DFT results

Within r²SCAN+rVV10, RbGaCl4 [Pnma] is found to have a field gradient Vzz (Rb) of -2.36 ×10²¹ V/m², a field gradient's asymmetry (Rb) of 0.13, a quadrupole coupling size (Rb) of 7.62 MHz, a highest NQR line (Rb) of 3.82 MHz, a field gradient Vzz (Ga) of -0.81 ×10²¹ V/m² and a field gradient's asymmetry (Ga) of 0.48.